formula & space group & case & theory & remark & lattice constant a [Å] & mean distance from the doped site to its 8 nearest neighbours [Å] & change in volume per atom [%] \\
\hline
inverse Heusler Mn2CoGe & F-43m & Mo substituting for Mn (next to 4 Co and 4 Mn), 1 in 16 & GGA-PBEsol & doubtful & 5.670 & 2.490 & 1.190 \\